Computed values

formula  space group  theory  largest lasting magnetic moment of any d shell in the paramagnetic regime [Bohr magnetons]  largest instantaneous d-electron local moment [Bohr magnetons]  quasi-particle mass in units of the bare band mass
tetragonal Ru4FeAl3  P4/mmm, No. 123  PBEsol+DMFT  2.303  2.621  1.636
tetragonal Ir12Co2Ni  I4/m, No. 87  PBEsol+DMFT  0.545  1.577  1.276